DFT results

## orthorhombic tridymite (SiO2) (space group C2221), (110) surface, 4.4 Å film
r2SCAN+D3(BJ) results
remark: doubtful: it includes the strain energy of another functional's geometry
surface energy σ: 0.7 J/m²
measured: SiO2 (amorphous): mean surface energy 0.259 J/m² (296 K, surface in air, HF solution calorimetry)

## HgZn3Cd4Se8 (space group Cm, monoclinic)
DFT (PBE) results
mean Hg–neighbor distance (4 nearest neighbors): 2.687 Å
mean Zn–neighbor distance (4 nearest neighbors): 2.508 Å

## SnGe7 (space group Pmm2, orthorhombic), Sb_Sn, 1 of 4 replaced
LAK results
remark: doubtful
DOS within ~0.4 eV of EF: 0.121 states/eV per atom

## Co3IrPd (space group P2/m, monoclinic)
DFT (PBEsol) results
cell volume per atom: 12 A^3/atom